When the Σ7 (321)[-111] symmetric tilt grain boundary in diamond-cubic Si is calculated with r2SCAN meta-GGA, the smallest Si-Si interatomic spacing is 2.30 angstrom.

When CoSi2 in Fm-3m (fluorite-type structure, under a constant hydrostatic pressure of 4 GPa, in tension along [100], other stresses relaxed, stress and strain counted from the hydrostatic state) is calculated with r2SCAN meta-GGA (remark: run without spin, though a magnetic state lies lower at the highest stress; past the first instability in r2SCAN), the smallest silicon–silicon separation at maximum stress between atoms that were neighbours at zero strain is 2.36 angstrom, the maximum Si-Si distance at maximum stress among pairs that are neighbors at zero strain is 4.16 angstrom, the min. Co-Si distance at max. stress (neighbors defined at zero strain) is 2.67 angstrom and the d_max(Co–Si) at peak stress over pairs that are neighbors at zero strain is 2.67 angstrom.

When the (111)[1-10] symmetric tilt grain boundary in C11b WSi2 is calculated with r2SCAN meta-GGA, the smallest distance between two Si atoms is 2.34 angstrom, the shortest Si-W contact is 2.43 angstrom and the smallest distance between two W atoms is 3.14 angstrom.

When the C11b MoSi2 (112)[1-10] symmetric tilt GB with Si on Mo sites (segregant areal density 4.89 nm^-2) is calculated with r2SCAN meta-GGA, the smallest distance between two Si atoms is 2.41 angstrom, the shortest Si-Mo contact is 2.52 angstrom, the net atomic charge of the Si solute from Bader analysis is -0.05 e and the additional expansion perpendicular to the boundary plane vs. the clean boundary is 0.46 angstrom.